Simulation summary

vacuum-separated HfO2 (010) slab containing 6 cation planes and constructed from the nonpolar orthorhombic structure (space group Pbcn), indices in the a, b, c = 4.9, 5.7, 5.2 Å setting, adsorbate-free
functional: r2SCAN+rVV10
remark: not checked against measurements
E_surf (mean of both faces): 1.74 J/m²
energy with respect to the bulk monoclinic (P21/c) phase: 582.7 meV per cation
E(parent bulk) − E(monoclinic P21/c bulk): 120.4 meV per cation
magnitude of the vacuum-level step across the film: 0.00 eV